Task: estimate the r²SCAN result for HgZnO₂(110) (space group I4̄2d) (film 5.3 angstroms in thickness).
Answer: surface energy σ 0.6 J/m²

Task: estimate the MACE-MPA-0 (machine-learned potential) result for Mg₄Sn₃(100) (space group Immm) (film 4.9 angstroms in thickness).
Answer: surface energy σ 0.6 J/m²

Task: estimate the GGA-PBEsol result for RbC(010) (space group Pnma) (film 7.0 angstroms in thickness).
Answer: ionization potential 3.1 eV

Q: What does r²SCAN give for ZrTi₃N₄ (space group Pmmm)?
A: The lattice parameter a is 3.067 angstrom, the lattice parameter b is 4.349 angstrom and the unit-cell parameter c is 6.141 angstrom.

Task: estimate the MS-PBEl result for neutral interstitial Ti in Hf₂Ti₂N₃ (space group P1̄) (35-atom cell, chemical potentials of the pure elements) (remark: doubtful: it includes the strain energy of another functional's geometry).
Answer: defect formation energy 6.3 eV

Q: What does MS1 give for Ni₂SnSb(100) (space group Pmmn) (film 11.9 angstroms in thickness) (remark: doubtful: it includes the strain energy of another functional's geometry)?
A: The surface energy σ is 1.3 J/m².

Task: estimate the GGA-PBEsol result for Hf₃NbCN₂ (space group Imm2).
Answer: Debye temperature (elastic) 447.0 K

Q: What does SevenNet-l3i5 (machine-learned potential) give for Br at the O position (4-fold site) in PbO₂ (space group Pnma) (1-in-16 replacement)?
A: The energy of substitution is 1.6 eV.

Task: estimate the HSE result for SrPb₄Se₅(010) (space group Immm) (film 6.1 angstroms in thickness).
Answer: E_vac − E_CBM 2.8 eV

Task: estimate the HSE result for As at the S position in LiAgAl₂S₄ (space group I4̄) (1-in-16 replacement).
Answer: energy of substitution 2.7 eV

Task: estimate the GGA-PBEsol result for USiSe (space group I4/mmm).
Answer: DOS near E_F (about ±0.2 eV) 1.591 states/eV per atom, spin polarization around the Fermi energy 65.90 % and largest local spin magnetic moment μ_spin 1.381 Bohr magnetons

Q: What does r²SCAN give for a neutral Cu-on-Mg antisite in Mg₂YCu₉ (space group C2/m) (36-atom supercell)?
A: The mean outward NN displacement Δr around the defect is -0.035 angstrom and the maximum host-atom displacement is 0.108 angstrom.

Q: What does r2SCAN+D3(BJ)-ATM+SOC give for TaPd7 (space group C2/m)?
A: The DOS near E_F (about ±0.4 eV) is 0.541 states/eV per atom.

Task: estimate the HSE result for a neutral missing Ir atom in ZrIrCo₄ (space group F4̄3m) (24-atom cell, chemical potentials of the pure elements) (remark: doubtful: it includes the strain energy of another functional's geometry).
Answer: defect formation energy 1.9 eV

Q: What does r²SCAN give for Au substituting for Pd in Rh7Pd (space group Fm-3m) (1 in 4)?
A: The DOS near E_F (about ±0.4 eV) is 1.495 states/eV per atom.

Task: estimate the r2SCAN+D3(BJ) result for a neutral missing Se atom (site 2 of 5) in Pt₄S₂Se₅Te (space group P3m1) (36-atom supercell).
Answer: mean outward NN displacement Δr around the defect -0.015 angstrom and maximum host-atom displacement 0.143 angstrom